First-principles data

Formula	Symmetry	Method	Formation energy [eV/atom]	lab value
ThMnCo$_{4}$	No. 216	r2SCAN meta-GGA	-0.06	-
Sr$_{5}$Ir$_{4}$As$_{4}$Br$_{2}$F$_{4}$	No. 107	r²SCAN+rVV10	-2.05	-
Pd$_{13}$Tl$_{2}$	No. 69	r2SCAN meta-GGA	-0.08	-
Bi$_{2}$MgCd$_{2}$Br$_{12}$	No. 162	r2SCAN meta-GGA	-1.06	-
Li4Ho3ScTe8	P3m1	r²SCAN+rVV10	-1.45	-
Sc$_{6}$GeC$_{2}$Se$_{3}$	No. 12	r2SCAN meta-GGA	-1.34	-
keutschite (AgCu$_{2}$AsS$_{4}$)	-	HSE06+D3	-0.23	-
W$_{3}$Te$_{2}$S$_{4}$	No. 15	r²SCAN+rVV10	-0.62	-
antifluorite lithium telluride	-	optB86b-vdW	-1.06	formation enthalpy -85 kcal/mol (298 K)
HfZr4N5	I4/m	r2SCAN meta-GGA	-1.93	-
PtAlSn	No. 216	DFT (PBEsol)	-0.66	-
Tm$_{6}$Ni$_{3}$Zn$_{2}$	No. 44	r2SCAN meta-GGA	-0.36	-